Computed values

CaAu2GeS4 (I222); DFT-HSE06; bulk modulus 15 GPa
Sr3SSe2 (P-3m1); PET-OMAD-S (machine-learned potential); bulk modulus 48 GPa
Ta2ZrMoC4 (Pmmm); DFT-PBEsol; bulk modulus 318 GPa
VGa2F4 (I4/mmm); DFT-PBEsol; bulk modulus 62 GPa
MgCu3B (Pm-3m); DFT-PBEsol; bulk modulus 127 GPa
CsAcS2 (P63/mmc); DFT (LDA); bulk modulus 41 GPa
Rb2AuCuSe2 (C2/m); SevenNet-0 (machine-learned potential); bulk modulus 16 GPa
VPdGeSi (Pmn21); DFT-PBEsol; bulk modulus 160 GPa
VCrNi10 (C2/m); DFT-PBEsol; bulk modulus 235 GPa
Cs2KRhCl6 (Fm-3m); PET-OMat-S (machine-learned potential); bulk modulus 19 GPa
RuPt2CuAl2 (P-4m2); DFT-PBEsol; bulk modulus 166 GPa
Mo3Nb (Cmcm); DFT-PBEsol; bulk modulus 257 GPa
MoSi4C5 (P3m1); MACE-MPA-0 (machine-learned potential); bulk modulus 192 GPa
BaAg2ZnSn (Imm2); DFT-PBEsol; bulk modulus 57 GPa
SrNi2B2N (I4/mmm); DFT-HSE06; bulk modulus 151 GPa
Mg2Ti2Au2AgZn (P-4m2); DFT-PBEsol; bulk modulus 116 GPa
HgZn4Te5 (Imm2); DFT-PBEsol; bulk modulus 48 GPa
Na2SnZrSeS3 (Pm); DFT-PBEsol; bulk modulus 43 GPa
La4SeS3Po2 (Cm); DFT-r2SCAN; bulk modulus 53 GPa
BaAg2PtSi (I4mm); DFT-PBEsol; bulk modulus 82 GPa
Ge3PbC4 (Pm); DFT-r2SCAN (remark: doubtful: the cell is unstable against strain in DFT); bulk modulus 69 GPa
Na2CdZn3AlGaS8 (P1); DFT-PBEsol; bulk modulus 58 GPa
Pt6MgAl (Fm-3m); optB86b-vdW; bulk modulus 221 GPa
BaPbTe2 (R-3m); PET-MAD-S 1.6 (machine-learned potential); bulk modulus 35 GPa
MoZr3Nb2N6 (P-6m2); DFT-PBEsol; bulk modulus 301 GPa
B2Cl3I3 (Pm); PET-OMat-S+D3(BJ) (machine-learned potential); bulk modulus 6 GPa
MgBeZn2S4 (P3m1); SevenNet-0 (machine-learned potential); bulk modulus 67 GPa
Ga2SiS (I-42d); PET-OMAD-S+D3(BJ) (machine-learned potential); bulk modulus 68 GPa
RuRh2Al3 (P4/mmm); DFT-HSE06; bulk modulus 220 GPa
W2TaVC2 (Cm); DFT-PBEsol; bulk modulus 283 GPa
Ta3Mo5 (P4/mmm); PET-MAD-S 1.6 (machine-learned potential); bulk modulus 186 GPa
Zn4HgSeTe4 (I-4); MACE-MPA-0 (machine-learned potential); bulk modulus 43 GPa